## (10-1)-oriented monoclinic Au2Sr2Ba surface in P21/m, no. 11
r²SCAN results
surface energy per unit area: 0.42 J/m2

## (10-1)-oriented monoclinic AgIrNd2 surface in P21/m, no. 11
GGA-PBEsol results
surface energy per unit area: 0.95 J/m2